First-principles data

formula & space group & system & functional & remark & result \\
\hline
Zr3GeO8 & P-43m, No. 215 & - & hybrid DFT (HSE06) & - & ΔEf -3.13 eV/atom \\
L12 TaRh3 & - & - & WC+SOC & - & electronic DOS in a window of about ±0.2 eV centered on the Fermi energy 0.539 states/eV per atom; mean Fermi speed 5.210 10⁵ m/s \\
Hf2Zr2S5Se3 & Pm, No. 6 & neutral sulfur antisite on the selenium site (SSe) (site 3 of 3), 24-atom cell, chemical potentials of the pure elements & HSE06+D3(BJ) & doubtful: it includes the strain energy of another functional's geometry & formation energy E_f -0.48 eV \\
BaFeO6I & P312, No. 149 & - & r2SCAN+rVV10 & not the ground state; doubtful & directionally averaged hole effective mass (harmonic mean) 4.339 m0 \\
hexagonal FeGe & P6/mmm & (10-11) surface, 10.6 Å film & DFT (PBEsol) & - & electronic DOS in a window of about ±0.2 eV centered on the Fermi energy 0.824 states/eV per atom; DOS spin polarization near EF -43.71 %; maximum site-projected spin moment 1.614 μB \\
Mg-Au-Zn compound Mg2Au9Zn & P4/mmm, No. 123 & neutral vacant magnesium site (VMg), 24-atom cell, chemical potentials of the pure elements & hybrid DFT (HSE06) & doubtful: it includes the strain energy of another functional's geometry & formation energy E_f 1.88 eV \\
MgTiN2 & Pnma & - & AM05 & doubtful: it includes the strain energy of another functional's geometry & ΔEf -1.30 eV/atom \\
palladium tin germanide Pd5SnGe & P4/mmm, No. 123 & magnesium on the tin site (MgSn), substitution level 1/4 & HISS & - & electronic DOS in a window of about ±0.4 eV centered on the Fermi energy 0.161 states/eV per atom \\